First-principles data

4H-SiC in #186, Ga incorporated on the Si sublattice next to P incorporated on the C sublattice, most stable geometry for each charge state / HSE06 (remark: not checked against measurements) / change in defect formation energy at -1.5% volumetric strain under hydrostatic deformation, charge state 0: 341 meV / change in defect formation energy at +1.5% volumetric strain under hydrostatic deformation, charge state 0: -332 meV / change in defect formation energy at -2% biaxial strain in the (001) plane for charge state 0: 814 meV / change in defect formation energy at +2% biaxial strain in the (001) plane for charge state 0: -773 meV / strain-induced shift in formation energy for the lowest-energy defect orientation, uniaxial stress along [100], -1% strain, q = 0: 150 meV / strain-induced shift in formation energy for the lowest-energy defect orientation, uniaxial stress along [100], +1% strain, q = 0: -170 meV
HfO2 (amorphous, 6.7 surface OH per nm²), Zr atom (in C9H17N2Zr; bonded to 2 N and 5 C, and to 2 O of the surface) of the adsorbed product of the step O-H* + ZrCp(NMe2)3 → O-Zr(C5H5)(NMe2)2* + HNMe2, coverage 0.84 × 10¹⁴ cm⁻² / r2SCAN+rVV10 (remark: one small patch, and a learned potential made the glass; the product may have lower forms) / Zr-N bond length (min): 2.10 Å / d_max(Zr–N): 2.27 Å / Zr-C bond length (min): 2.62 Å / d_max(Zr–C): 2.63 Å / d_min(Zr_ads–O_surf): 1.90 Å / d_max(Zr–O) to the surface: 2.43 Å
Ru(0001), with a quarter layer of O in hcp hollows (2×2), Cl atom (bonded to W; one of 2 alike) of intact adsorbed WCl5, coverage 0.99 per nm² / r2SCAN on r2SCAN+rVV10 geometries / atoms-in-molecules (AIM) charge on Cl in the ground state: -0.48 e / Bader charge on core-ionised Cl, counting the hole's positive charge: 0.06 e / Bader electrons gained by the adsorbate upon core-hole creation (overestimates the charge transfer): 0.79 / peak-to-peak variation of the initial-state chlorine 2p3/2 shift among like atoms: 0.22 eV
clean InAs(110), reaction PH3(g) → PH2* + H* (dissociative adsorption; PH2 goes to the In atom and H to the As atom) at two bonded surface atoms (bare In and bare As), 1.57 nm² cell / HSE06-D3(BJ)//r2SCAN+rVV10 (remark: r2SCAN+rVV10 missed its lab check on barriers) / barrier height referenced to the adsorbed state: 1.44 eV / relative energy of the transition state (zero = separated reactants): 0.62 eV / reverse barrier height Eb,rev: 1.22 eV
SiO2 (amorphous, 4.1 surface OH per nm²), N atom (in C6H18N3Sn; bonded to 2 C and Sn; one of 3 alike) of the adsorbed product of the step O-H* + Sn(NMe2)4 → O-Sn(NMe2)3* + HNMe2, coverage 0.69 × 10¹⁴ cm⁻² / r2SCAN on r2SCAN+rVV10 geometries (remark: one small patch, and a learned potential made the glass; the surface is metastable, as it has a lower form; the product may have lower forms) / atoms-in-molecules (AIM) charge on N in the ground state: -1.28 e / Bader charge on core-ionised N, counting the hole's positive charge: -1.18 e / Bader electrons gained by the adsorbate upon core-hole creation (overestimates the charge transfer): 0.09 / peak-to-peak variation of the initial-state nitrogen 1s shift among like atoms: 0.39 eV
α-Al2O3, Na incorporated on the Al sublattice, charge -1, spin 1/2, about C1 symmetry, nucleus: Al with 6 O at 1.78 to 2.03 Å, 1.96 Å from the atom with the most spin / HSE06 (remark: the isotropic part lacks core polarization) / a_iso(²⁷Al): -14.9 MHz / ²⁷Al dipolar hyperfine coupling b (A∥ = a_iso + 2b): 0.88 MHz
reaction of SiCl(CH3)3 with CH3SH to form Si(CH3)3(SCH3) and HCl in the gas phase / ωB97X-D3(BJ) / r(Si–Cl) of the reacting bond in the first reactant: 2.08 Å / Mayer bond index for the Si-Cl bond that reacts in the first reactant: 1.09 / Hirshfeld charge of Si in the first reactant: 0.39 e / r(H-S) for the reacting bond of reactant 2: 1.34 Å / BO_Mayer(H–S) of the reacting bond in reactant 2: 0.98
orthorhombic (oIII, Pca2_1) HfO2 with 3.12% of its oxygen sites left vacant without charge compensation, lattice-matched to the (001) plane of the polar phase at -2% biaxial strain, in its own lowest-energy orientation, Hf32O62 supercell / r2SCAN (remark: not checked against measurements) / min(apc, bpc, cpc): 4.927 Å / pseudocubic lattice parameter bpc, with apc ≤ bpc ≤ cpc: 5.140 Å / length of the longest pseudocubic cell edge: 5.257 Å
cubic BN, native N interstitial, μ_tot(q = +1) = 2 μB, μ_tot(q = 0) = 1 μB / HSE06 / generalized coordinate change ΔQ, charge states +1/0: 0.66 amu^½ Å / largest single-atom relaxation between charge states +1 and 0: 0.07 Å
the gas-phase silylation Ni(Me-amd)2 + SiH4 → Ni(Me-amd)(SiH3) + HMe-amd, HMe-amd: N,N'-dimethylacetamidine, Me-amd: N,N'-dimethylacetamidinate / ωB97X-D3(BJ) / molar activation entropy from infinitely separated reactants along the singlet reaction path at 1 bar and 298 K: -153.5 J/(mol K) / vibrational zero-point component of Δ‡H on the singlet PES referenced to the separated reactants: 4.0 kJ mol⁻¹
m-ZrO2, N incorporated on the O sublattice next to the F interstitial, charge -1, spin 1/2, on the O site with 3 Zr at a mean 2.09 Å, about C1 symmetry, nucleus: Zr with 7 O at 2.05 to 2.29 Å, 4.4 Å from the atom with the most spin / HSE06 (remark: this charge is never the stable one) / ⁹¹Zr nuclear quadrupole coupling constant (NQCC): -29.6 MHz / ηQ: 0.46 / atomic spin population (Voronoi partitioning): 0.004 electrons / site-projected net spin of s character (PAW sphere): 0.001 electrons / site-projected net spin of p character (PAW sphere): 0.001 electrons / integrated d spin density inside the atomic PAW sphere: 0.003 electrons
HI(ad) → H(ad) + I(ad) on the Si-terminated NbSi2(10-12) slab pre-dosed with 7.8 F per nm², supercell area of 1.53 nm² / harmonic transition-state theory on r2SCAN+rVV10//rev-vdW-DF2 (remark: the same calculation in rev-vdW-DF2 missed its lab check on clean surfaces' barriers; the surface itself rearranges; the layer rearranges into a lower form than its reference; the layer has a lower arrangement that the search missed; the barrier may be too high, as the path starts above the reactants' lowest state; counts from the reactant's rearranged layer; the top may be too high, as its layer is in a higher form than the reactant's) / 200 °C forward rate constant, log10(k/s⁻¹): 3.8 / 300 °C forward rate constant, log10(k/s⁻¹): 5.4 / 400 °C forward rate constant, log10(k/s⁻¹): 6.5
freestanding (011)-oriented antipolar Pbca Hf0.5Zr0.5O2 thin film with a thickness of 8 cation layers, indices defined for lattice constants 10.0, 5.2, 5.1 Å, hafnium and zirconium occupying alternate planes, double-sided adsorption with 3 H2O per side in a 73 Å² cell / one-shot HSE06 on r2SCAN+rVV10 orbitals and geometries (remark: not checked against measurements; sensitive to the arrangement of H; the k-mesh can miss a band edge) / depth of the valence band maximum below the higher of the two surface vacuum levels: 7.56 eV / E_vac − E_VBM at the surface with the lower E_vac: 7.44 eV / higher-vacuum-level-side electron affinity: 1.90 eV / electron affinity Eea of the termination with the lower vacuum energy: 1.79 eV / computed bandgap (counting any surface states): 5.66 eV
C in #227, substitutional Zr dopant, charge +1, spin 1/2, about Cs symmetry, nucleus: Zr with 12 C at 1.90 to 2.65 Å, part of the defect, 1.9 Å from the atom with the most spin / HSE06 (remark: the isotropic part is numerically unsure by about 3 MHz; the isotropic part lacks core polarization) / ⁹¹Zr isotropic hyperfine coupling constant: 28.1 MHz
a-Hf2Si2O5N2, reaction Hf-O + HBr → Hf-Br + H-O of one molecule with one Hf-O bond, at one 2.05 Å bond picked for a low transition state, with the attacked Hf bonded to 4 O and 1 N, and the leaving O to 1 Si and 1 Hf at an angle of 139° to the bond / r2SCAN+rVV10 (remark: this method missed its lab check on reaction energies; a learned potential made the glass; other bonds change too; the search is unsure in glasses with a metal; the molecule splits at another bond first; the attacked bond doesn't fully break) / energy change on reaction, starting from the free gas and the gas-free glass (negative when favoured): -1.28 eV
amorphous In-Ga-Zn oxide (In:Ga:Zn = 2:3:1), O atom (neighbours Ga at 2.01 Å (which has 5 O), In at 2.04 Å (5 O), Ga at 2.08 Å (5 O), Ga at 2.18 Å (5 O)), defect-free, quenched sample 1, 1 eV broadening, energy scale calibrated to ZnO's measured peak / r2SCAN with a full core hole (remark: such values missed their lab check; a learned potential made the glass) / oxygen K-edge XAS onset (0.25 Mb cross-section threshold): 532.04 eV / normalized first moment of the O K-edge XAS spectrum over 528–548 eV: 538.69 eV / O K-edge NEXAFS peak position (1st of 3): 534.2 eV / O K-edge absorption peak energy (2nd of 3 peaks): 536.9 eV / energy position of peak 3 of 3 in the O K-edge absorption spectrum: 542.8 eV
HCHO* → HCO* + H* on Ir(111) already carrying 7.8 × 10¹⁴ CO/cm², supercell area of 1.03 nm² / harmonic transition-state theory on RPBE//rev-vdW-DF2 (remark: the layer rearranges into a higher form than its reference, and a lower one may exist; the saddle is mainly another motion than the bond's breaking; the reactant is unbound in this method, so this means little) / 200 °C forward rate constant, log10(k/s⁻¹): 10.7 / 300 °C forward rate constant, log10(k/s⁻¹): 11.1 / 400 °C forward rate constant, log10(k/s⁻¹): 11.3
clean InN(0001) with a 2×2 In-adatom reconstruction, reaction Ga(C2H5)3(g) → Ga(C2H5)2* + C2H5* (dissociative adsorption; Ga(C2H5)2 goes to the In adatom and C2H5 to the In rest atom) at an adatom and the nearest rest atom (bare In and bare In), 1.30 nm² supercell / rev-vdW-DF2//r2SCAN+rVV10 (remark: not checked against measurements; its electronic state is in doubt) / adsorption energy prior to reaction, negative for binding: -1.08 eV / overall reaction energy, from the separated reactants to the product: -1.15 eV
a-InGaZnO4, bare surface, band of the symmetric Zn-O stretch of O bonded to Al and two Zn (one mode per cell) at the reacting site after the step AlMe2* → AlMe* + Me* (earlier: AlMe3 monomer dissociates at its bond to Me), 1.2 nm² surface cell / r2SCAN+rVV10 (remark: not checked against measurements; one small patch, and a learned potential made the glass; the product may have lower forms; less sure, as it couples to atoms that were held) / IR intensity per cell with the field normal to the surface: 6.7 km/mol
amorphous In-Ga oxide (In:Ga = 1:1), O atom (bonded to 2 In and 1 Ga; 3.20 Å from the defect) at an O vacancy holding one H (charge +1; as H on metal; the missing O was bonded to 1 In and 2 Ga; nearest metals Ga at 1.9 Å, Ga at 1.9 Å, In at 2.4 Å, In at 3.4 Å and Ga at 3.5 Å) / HSE06 on r2SCAN geometries (remark: such values missed their lab check; a learned potential made the glass) / ¹⁷O QCC (C_Q): 6.17 MHz
pristine copper (111) substrate, C atom (bonded to 2 H, C and S) of intact adsorbed HexSH, coverage 0.67 × 10¹⁴ cm⁻² / RPBE ΔSCF on r2SCAN+rVV10 geometries (remark: its lab check passed, but had no case like this) / C 1s BE (vs. EF, one-point calibration to experiment): 285.36 eV
HCl-covered Cu2O(111) (0.8 HCl/nm², initially bare), 1.24 nm² supercell / r2SCAN+rVV10 (remark: a rebuilt layer, which a real surface needn't reach; from a provisional projection; its electronic state is in doubt) / average back-bond ICOHP to Cu before surface modification (bonds that stay intact, surface Cu that receives 1 added Cl): -0.38 eV / final-state average ICOHP of the unbroken back bonds to Cu of surface Cu atoms having 1 added Cl neighbours: -0.01 eV
rock-salt MgO, Nb incorporated on the Mg sublattice, charge +2, spin 1/2, about D4h symmetry, nucleus: Nb with 6 O at 2.00 to 2.09 Å, part of the defect and with the most spin / HSE06 / atomic spin population (Voronoi partitioning): 0.761 electrons / site-projected net spin of s character (PAW sphere): 0.005 electrons / site-projected net spin of p character (PAW sphere): 0.006 electrons / integrated d spin density inside the atomic PAW sphere: 0.755 electrons
aqueous Si-O hydrolysis of low-k OSG (cluster model Si(CH3)(OH)2-OSiH3), direct path (no adduct), 1 extra explicit water, pure water / DLPNO-CCSD(T)/CBS//B3LYP-D4 plus ωB97M-V/SMD solvation (remark: this method missed its lab check) / overall free-energy barrier ΔG‡ (25 °C, largest climb from the reactants or any earlier minimum): 137.3 kJ mol⁻¹ / log10 k (Eyring, per bond, k in s⁻¹, 25 °C, pure water): -11.3